Computed values

lithium titanium fluoride (LiTiF5) (Immm) was studied in DFT (r2SCAN), where its ΔHf equals -3.5 eV per atom.
Within r²SCAN+rVV10, cesium silver tin sulfide (Cs2Ag2SnS4) (P42/mcm) is found to have a ΔHf of -0.8 eV per atom.
Within DFT (r2SCAN), rubidium plutonium fluoride (Rb5Pu2F12) (C2/m) is found to have a ΔHf of -3.5 eV per atom.
Within DFT (r2SCAN), intermetallic HfMnRuAl (F-43m) is found to have a ΔHf of -0.5 eV per atom.
CdTcO4Br (C2/m) was studied in DFT (r2SCAN), where its ΔHf equals -1.4 eV per atom.
Within r²SCAN+U+rVV10, cesium rubidium nickel chloride (CsRbNiCl4) (P21/m) is found to have a ΔHf of -1.7 eV per atom.
Within DFT (r2SCAN), intermetallic Cr3Rh5 (Cmmm) is found to have a ΔHf of -0.1 eV per atom.
Within DFT (r2SCAN), LuPd2Si (Pnma) is found to have a ΔHf of -1.0 eV per atom.
Within DFT (r2SCAN), intermetallic Sr2Pd (Pnma) is found to have a ΔHf of -0.4 eV per atom.
Within DFT (r2SCAN), intermetallic Hf6RuZn (I4/mmm) is found to have a ΔHf of -0.2 eV per atom.
Within r²SCAN+rVV10, Ba2CdZnSb2F2 (P-4m2) is found to have a ΔHf of -2.0 eV per atom.
intermetallic FePdPtAg (P4mm) was studied in DFT (r2SCAN), where its ΔHf equals -0.2 eV per atom.